{"compound": "the reaction Mo(PhEt)2* → Mo(PhEt)* + PhEt* on Mo(110) precovered with 0.6 PhEt per nm²", "system": "1.75 nm² cell, PhEt: ethylbenzene", "method": "r2SCAN+rVV10//rev-vdW-DF2", "remark": "the same calculation in rev-vdW-DF2 missed its lab check on clean surfaces' barriers; the path may rise further; only an estimate, as no saddle converged", "activation barrier from the adsorbed reactant [eV]": 0.96}
{"compound": "the reaction Rh(MeCp)(chd)* → Rh(MeCp)* + chd* on Rh(211) precovered with 11.2 H per nm²", "system": "1.78 nm² cell, chd: 1,3-cyclohexadiene", "method": "rev-vdW-DF2", "remark": "this method missed its lab check on clean surfaces' barriers; an adsorbate's ring lies on the surface, and has nearly left its metal; DFT didn't follow the whole path; an earlier saddle may be higher", "activation barrier from the adsorbed reactant [eV]": 0.84}
{"compound": "fragmentation of adsorbed CH2OH into CH2 and OH adspecies on Al-terminated NiAl(100)", "method": "r2SCAN+rVV10//rev-vdW-DF2", "remark": "the same calculation in rev-vdW-DF2 missed its lab check", "activation barrier from the adsorbed reactant [eV]": 0.62}
{"compound": "the reaction SiHI3* → SiHI2* + I* on Si-terminated HfSi(210) (axes b < c < a)", "method": "rev-vdW-DF2", "remark": "this method missed its lab check; an adsorbate has partly split; it probably has a faster way to split; further bonds break past the saddle", "activation barrier from the adsorbed reactant [eV]": 0.09}
{"compound": "reaction MoH2(Cp)* → MoH(Cp)* + H* on Mo/Si-terminated tetragonal MoSi2(110)", "method": "RPBE//rev-vdW-DF2", "activation barrier from the adsorbed reactant [eV]": 0.36}
{"compound": "decomposition of adsorbed SiH3N(CH3)2 to adsorbed SiH2N(CH3)2 and adsorbed H on silicon-terminated tetragonal WSi2(112) with 14.5 extra silicon atoms preadsorbed per square nanometer", "system": "supercell area of 1.24 nm²", "method": "optB88-vdW//rev-vdW-DF2", "remark": "the same calculation in rev-vdW-DF2 missed its lab check on clean surfaces' barriers; the search may have missed a lower arrangement of the layer", "activation barrier from the adsorbed reactant [eV]": 0.80, "energy of the transition state relative to the gas-phase reactant [eV]": -0.41}
{"compound": "reaction Ni(CH2CHCH2)(Cp)* → Ni(CH2CHCH)(Cp)* + H* on Ni/Si-terminated NiSi(010) (axes b < a < c)", "method": "RPBE//rev-vdW-DF2", "activation barrier from the adsorbed reactant [eV]": 0.82, "energy of the transition state relative to the gas-phase reactant [eV]": 0.20}
{"compound": "reaction Cu(CH3CH(CH2)CH3)* → Cu(CH3C(CH2)CH3)* + H* on Al/Cu-terminated θ-CuAl2(101)", "method": "optB88-vdW//rev-vdW-DF2", "remark": "the same calculation in rev-vdW-DF2 missed its lab check; a bond is so stretched that an adsorbate may be little more than its pieces", "activation barrier from the adsorbed reactant [eV]": 0.86}
{"compound": "the reaction Ir(cyclo[CCHCHCHCH])(CO)2* → Ir(CO)2* + cyclo[CCHCHCHCH]* on Ir(100)", "method": "RPBE//rev-vdW-DF2", "remark": "an adsorbate's ring lies on the surface, and has nearly left its metal", "activation barrier from the adsorbed reactant [eV]": 0.72}
{"compound": "the reaction CH3OH* → CH3O* + H* on Ru(10-15) precovered with 1.2 chd per nm²", "system": "1.69 nm² cell, chd: 1,3-cyclohexadiene", "method": "r2SCAN+rVV10//rev-vdW-DF2", "remark": "the same calculation in rev-vdW-DF2 missed its lab check on clean surfaces' barriers", "activation barrier from the adsorbed reactant [eV]": 0.59, "reverse activation barrier from the separately adsorbed products [eV]": 1.58}
{"compound": "surface reaction SiH3SiH_ads → SiH3_ads + SiH_ads at the Co/Si-terminated (110) surface of CoSi2", "method": "RPBE//rev-vdW-DF2", "remark": "the barrier may be far too high, as the path may not begin at the reactant's lowest pose", "activation barrier from the adsorbed reactant [eV]": 0.90}
{"compound": "reaction Sc(Me-amd)Cp2* → Sc(CH3NC(CH3)NCH2)Cp2* + H* on Al/Sc-terminated Al3Sc(111) precovered with 10.3 Sc per nm²", "system": "2.03 nm² cell, Me-amd: N,N'-dimethylacetamidinate", "method": "RPBE//rev-vdW-DF2", "remark": "the program warned about an electronic state; an adsorbate's ring lies on the surface, and has nearly left its metal; an adsorbed state may be short-lived; it may split as it lands; further bonds break past the saddle", "activation barrier from the adsorbed reactant [eV]": 0.16}
{"compound": "Al–N(CH3)2 bond scission in Al(N(CH3)2)3* giving Al(N(CH3)2)2* + N(CH3)2* on Al-terminated Ni2Al3(10-11)", "method": "optB88-vdW//rev-vdW-DF2", "remark": "the same calculation in rev-vdW-DF2 missed its lab check", "activation barrier from the adsorbed reactant [eV]": 0.94, "energy of the transition state relative to the gas-phase reactant [eV]": -2.33}
{"compound": "reaction AlCpI* → AlI* + (Cp)* on Al-terminated D023-ZrAl3(110)", "method": "rev-vdW-DF2", "remark": "this method missed its lab check", "activation barrier from the adsorbed reactant [eV]": 0.34}
{"compound": "reaction MoCl5* → MoCl4* + Cl* on Si-terminated Mo3Si(110) precovered with 7.4 Cl per nm²", "system": "supercell area of 1.35 nm²", "method": "RPBE//rev-vdW-DF2", "remark": "the layer rearranges into a higher form than its reference, and a lower one may exist; the reactant is unbound in this method, so this means little", "activation barrier from the adsorbed reactant [eV]": 2.67}
{"compound": "NH2(ads) → NH(ads) + H(ads) on Al/Cu-terminated η2-CuAl(001) in the b < c < a axis setting", "method": "rev-vdW-DF2", "remark": "this method missed its lab check", "activation barrier from the adsorbed reactant [eV]": 1.53}